{"compound": "Bi3AsS6", "space_group": "Cmc21", "method": "HSE06 + spin-orbit coupling", "undoped thermopower S at 600 K with relaxation time inversely proportional to the DOS [μV K⁻¹]": -214}
{"compound": "monoclinic BaPdSe2O6", "space_group": "C2/c, No. 15", "method": "r2SCAN + spin-orbit coupling", "undoped thermopower S at 900 K with relaxation time inversely proportional to the DOS [μV K⁻¹]": 300}
{"compound": "21H-SiC", "space_group": "P3m1, No. 156", "method": "r2SCAN + spin-orbit coupling", "undoped thermopower S at 900 K with relaxation time inversely proportional to the DOS [μV K⁻¹]": -1114}
{"compound": "trigonal barium bismuth magnesium oxide (Ba3Bi2MgO9)", "space_group": "P-3m1, No. 164", "method": "HSE06 + spin-orbit coupling", "undoped thermopower S at 600 K with relaxation time inversely proportional to the DOS [μV K⁻¹]": -543, "undoped thermopower S at 900 K with relaxation time inversely proportional to the DOS [μV K⁻¹]": -333}
{"compound": "orthorhombic zirconium arsenide (ZrAs2)", "space_group": "Pnma, No. 62", "method": "HSE06 + spin-orbit coupling", "undoped thermopower S at 300 K with relaxation time inversely proportional to the DOS [μV K⁻¹]": 2}
{"compound": "Nb2FePtSn2", "space_group": "I-42d", "method": "HSE06 + spin-orbit coupling", "undoped thermopower S at 600 K with relaxation time inversely proportional to the DOS [μV K⁻¹]": -873, "undoped thermopower S at 900 K with relaxation time inversely proportional to the DOS [μV K⁻¹]": -565}
{"compound": "trigonal Sn2As2Te5", "space_group": "P-3m1, No. 164", "method": "r2SCAN + spin-orbit coupling", "remark": "The undoped crystal's own electrons and holes change the coefficient by 10 μV/K or more up to 10¹⁹ per cm³ at 300 K, up to 10²⁰ at 600 K and up to 10²⁰ at 900 K, and the second set's often at heavier doping and lower temperature too. Those values hang on the gap, and on giving electrons and holes the same relaxation time. r2SCAN usually makes a gap too narrow", "undoped thermopower S at 300 K with relaxation time inversely proportional to the DOS [μV K⁻¹]": 15}
{"compound": "hexagonal tungsten selenide (WSe2)", "space_group": "P-6m2, No. 187", "method": "HSE06 + spin-orbit coupling", "undoped thermopower S at 600 K with relaxation time inversely proportional to the DOS [μV K⁻¹]": -31, "undoped thermopower S at 900 K with relaxation time inversely proportional to the DOS [μV K⁻¹]": 115}
{"compound": "monoclinic bismuth indium gallium sulfide (BiIn2GaS6)", "space_group": "P2_1/m, No. 11", "method": "r2SCAN + spin-orbit coupling", "undoped thermopower S at 900 K with relaxation time inversely proportional to the DOS [μV K⁻¹]": -910}
{"compound": "tetragonal ordered BeTe0.75Se0.25", "space_group": "P-4m2, No. 115", "method": "r2SCAN + spin-orbit coupling", "undoped thermopower S at 900 K with relaxation time inversely proportional to the DOS [μV K⁻¹]": -57}
{"compound": "monoclinic Sn2Zn2Sb3P", "space_group": "C2, No. 5", "method": "HSE06 + spin-orbit coupling", "undoped thermopower S at 300 K with relaxation time inversely proportional to the DOS [μV K⁻¹]": -265}
{"compound": "rhombohedral magnesium aluminum selenide (MgAl2Se4)", "space_group": "R-3m, No. 166", "method": "HSE06 + spin-orbit coupling", "undoped thermopower S at 900 K with relaxation time inversely proportional to the DOS [μV K⁻¹]": -1085}
{"compound": "HfSiSe", "space_group": "P4/nmm", "method": "HSE06 + spin-orbit coupling", "undoped thermopower S at 300 K with relaxation time inversely proportional to the DOS [μV K⁻¹]": 4}
{"compound": "monoclinic copper niobium oxide (CuNb13O33)", "space_group": "C2/m, No. 12", "method": "HSE06 + spin-orbit coupling", "undoped thermopower S at 900 K with relaxation time inversely proportional to the DOS [μV K⁻¹]": -915}
{"compound": "monoclinic Ba2Sb2O2Se3", "space_group": "C2/m, No. 12", "method": "HSE06 + spin-orbit coupling", "undoped thermopower S at 900 K with relaxation time inversely proportional to the DOS [μV K⁻¹]": 85}
{"compound": "monoclinic magnesium phosphide (MgP4)", "space_group": "P2_1/c, No. 14", "method": "HSE06 + spin-orbit coupling", "undoped thermopower S at 600 K with relaxation time inversely proportional to the DOS [μV K⁻¹]": -43}
{"compound": "tetragonal Ba4RbSb3O", "space_group": "I4/mcm, No. 140", "method": "r2SCAN + spin-orbit coupling", "remark": "The undoped crystal's own electrons and holes change the coefficient by 10 μV/K or more up to 10¹⁸ per cm³ at 900 K, and the second set's often at heavier doping and lower temperature too. Those values hang on the gap, and on giving electrons and holes the same relaxation time. r2SCAN usually makes a gap too narrow. HSE06 gives these bands a gap of 1.51 eV", "undoped thermopower S at 600 K with relaxation time inversely proportional to the DOS [μV K⁻¹]": 92}
{"compound": "W2MoSe4S2", "space_group": "P3m1", "method": "r2SCAN + spin-orbit coupling", "remark": "The undoped crystal's own electrons and holes change the coefficient by 10 μV/K or more up to 10¹⁸ per cm³ at 600 K and up to 10¹⁹ at 900 K, and the second set's often at heavier doping and lower temperature too. Those values, of which some even have their sign reversed, hang on the gap, and on giving electrons and holes the same relaxation time. r2SCAN usually makes a gap too narrow. HSE06 gives these bands a gap of 0.84 eV", "undoped thermopower S at 300 K with relaxation time inversely proportional to the DOS [μV K⁻¹]": -124}
{"compound": "trigonal SrMg5Bi4 intermetallic", "space_group": "P-3m1, No. 164", "method": "HSE06 + spin-orbit coupling", "undoped thermopower S at 600 K with relaxation time inversely proportional to the DOS [μV K⁻¹]": -2}
{"compound": "monoclinic AuSb2S2", "space_group": "P2_1/m, No. 11", "method": "HSE06 + spin-orbit coupling", "undoped thermopower S at 300 K with relaxation time inversely proportional to the DOS [μV K⁻¹]": 10, "undoped thermopower S at 600 K with relaxation time inversely proportional to the DOS [μV K⁻¹]": 10, "undoped thermopower S at 900 K with relaxation time inversely proportional to the DOS [μV K⁻¹]": 7}
{"compound": "orthorhombic strontium gallium phosphide (Sr3GaP3)", "space_group": "Cmce, No. 64", "method": "HSE06 + spin-orbit coupling", "undoped thermopower S at 600 K with relaxation time inversely proportional to the DOS [μV K⁻¹]": -875}
{"compound": "trigonal Ge2Sb2S5", "space_group": "P-3m1, No. 164", "method": "r2SCAN + spin-orbit coupling", "remark": "The undoped crystal's own electrons and holes change the coefficient by 10 μV/K or more up to 10²⁰ per cm³ at 300 K, up to 10²⁰ at 600 K and up to 10²¹ at 900 K, and the second set's often at heavier doping and lower temperature too. Those values, of which some even have their sign reversed, hang on the overlap, and on giving electrons and holes the same relaxation time. r2SCAN can close a real gap. HSE06 gives these bands a gap of 0.07 eV", "undoped thermopower S at 300 K with relaxation time inversely proportional to the DOS [μV K⁻¹]": -5}